Calculated properties

Calculations on a pair made of substitutional calcium on the hafnium site and an oxygen vacancy (Ca_Hf–V_O) in monoclinic HfO2 (charge -1, spin 1/2, on the O site with 3 Hf at a mean 2.08 Å, about C1 symmetry, nucleus: O with 4 Hf at 2.08 to 2.25 Å, 4.92 Å from the atom with the most spin) with r²SCAN on HSE06 geometries (remark: in a test radical the isotropic part was over 25% off the all-electron value) yield an a_iso(¹⁷O) of -8.72 MHz and a uniaxial hyperfine constant b of the oxygen-17 nucleus (A∥ = a + 2b) of -1.45 MHz.

With PBEsol on HSE06 geometries, we obtain for a pair made of substitutional magnesium on the aluminum site and substitutional magnesium on the aluminum site (Mg_Al–Mg_Al) in α-Al2O3 (charge +1, spin 3/2, about C1 symmetry, nucleus: O with 4 Al at 1.87 to 2.14 Å, 2.46 Å from the atom with the most spin) (remark: the ground state is unsure) an a_iso(¹⁷O) of -5.28 MHz, a uniaxial hyperfine constant b of the oxygen-17 nucleus (A∥ = a + 2b) of -10.3 MHz, an electric quadrupole interaction constant eQV_zz/h of O-17 of -1.65 MHz and a spin density integrated over the atom's Voronoi cell of 0.226 electrons.

With HSE06, we obtain for F on O's site next to Ga on Hf's site in HfZrO4 [Pc] (polar orthorhombic phase, Hf and Zr in alternate (001) planes, charge -1, spin 1/2, on the O site with 2 Hf and 1 Zr at a mean 2.11 Å, about C1 symmetry, nucleus: O with 1 Ga at 1.98 Å, 2 Zr at 2.15 to 2.21 Å and 1 Hf at 2.21 Å, 1.98 Å from the atom with the most spin) (remark: this charge is never the stable one) an a_iso(¹⁷O) of -77.9 MHz, a uniaxial hyperfine constant b of the oxygen-17 nucleus (A∥ = a + 2b) of -7.47 MHz, an electric quadrupole interaction constant eQV_zz/h of O-17 of 1.33 MHz, an asymmetry parameter η of 0.78, a spin density integrated over the atom's Voronoi cell of 0.056 electrons and a s-projected spin magnetization within the atom's PAW sphere of 0.008 electrons.

Calculations on Ga on Zr's site next to Si on Zr's site in monoclinic ZrO2 [P21/c] (charge 0, spin 1/2, about C1 symmetry, nucleus: O with 4 Zr at 2.15 to 2.36 Å, 2.51 Å from the atom with the most spin) with DD-PBE0 on HSE06 geometries (remark: a lower, rearranged state exists) yield an a_iso(¹⁷O) of -12.6 MHz, a uniaxial hyperfine constant b of the oxygen-17 nucleus (A∥ = a + 2b) of -6.55 MHz, an electric quadrupole interaction constant eQV_zz/h of O-17 of -0.84 MHz and a spin density integrated over the atom's Voronoi cell of 0.037 electrons.